DFT results

When the reaction O-H* + TiBr4 → O-TiBr3* + HBr (first ligand exchange) on low-cristobalite SiO₂(101) carrying 4.9 single (Q³) SiOH groups per 100 Å² (cell area 1.63 nm²) is calculated with r²SCAN+rVV10 (remark: this method missed its lab check on barriers), the activation energy E_a measured from the adsorbed state is 0.66 eV, the energy of the transition state with respect to the infinitely separated reactants is -0.03 eV, the activation barrier for the reverse reaction, starting from the adsorbed products is 0.63 eV and the overall activation energy (maximum energy increase from any state to any later state, including desorption) is 0.66 eV. We ran RPBE//r²SCAN+rVV10 on the reaction H(g) + Br* → HBr(g) (abstraction by a radical) at a surface Si atom on Si(001)-(2×1)-Br surface (2.36 nm² supercell) (remark: r2SCAN+rVV10 missed its lab check on barriers) and found that its E_a from the adsorbed state is 0.04 eV, its TS energy vs. separated reactants is 0.11 eV, its E_a,rev (from adsorbed products) is 0.83 eV and its overall activation energy, largest rise from any state to a later one, with desorption included is 0.11 eV.